Calculated properties

Within r2SCAN + Landauer transport, the interface between bcc Mo(110) and CsCl-structured ScAl(110) (from bottom to top, interface supercell of 9:4 surface cells, strain no more than 0.4%, close-packed rows 19° off those of the crystal before) (remark: this method missed its lab check on sharp joins of pure metals; an idealized interface) is found to have a RA product of 3.25 fΩ m², a mean electron reflection probability for incidence from the lower Mo of 82.8 %, a mean reflection probability, electrons incident from upper ScAl of 47.6 % and a ballistic Landauer conductance per unit area of 0.2005 ×10¹⁵ S/m².